[r²SCAN] tetragonal NaMn4N4 [I4/m, no. 87]: E_form = -0.52 eV atom⁻¹
[PBEsol] tetragonal Ac2CoN2 [I4/mmm, no. 139]: E_form = -0.92 eV atom⁻¹
[r²SCAN] tetragonal Cu4WO5 [I-4, no. 82]: E_form = -1.14 eV atom⁻¹
[r²SCAN+rVV10] Sc2GeSe5 [Imm2]: E_form = -1.31 eV atom⁻¹
[r²SCAN+U] tetragonal BaSrTiF6 [P4/nmm, no. 129]: E_form = -3.78 eV atom⁻¹
[r²SCAN] orthorhombic Mn3Zn2Ge5 [Cmmm, no. 65]: E_form = -0.06 eV atom⁻¹
[r²SCAN+U] orthorhombic Li3Mg2Ni2RuO8 [Cmm2, no. 35]: E_form = -1.99 eV atom⁻¹
[r²SCAN] cubic chromium disulfide [Fd-3m, no. 227]: E_form = -0.73 eV atom⁻¹
[r²SCAN] hexagonal Mg3ScN3 [P63/mmc, no. 194]: E_form = -1.19 eV atom⁻¹
[r²SCAN] HfNbMnFe3 [R3m]: E_form = -0.12 eV atom⁻¹
[r²SCAN+U] monoclinic Na3SrCrW2ReO12 [P2/c, no. 13]: E_form = -2.32 eV atom⁻¹
[r²SCAN] trigonal MgHfZn2 [P3m1, no. 156]: E_form = -0.19 eV atom⁻¹
[r²SCAN+U+rVV10] NiPd2O5 [P-3]: E_form = -0.70 eV atom⁻¹
[r²SCAN+rVV10] NbNF2 [Pna21]: E_form = -2.40 eV atom⁻¹
[r²SCAN] trigonal Ti8Si [P-3m1, no. 164]: E_form = -0.21 eV atom⁻¹
[r²SCAN+rVV10] trigonal Mn2Zn3Sb4 [P-3m1, no. 164]: E_form = -0.02 eV atom⁻¹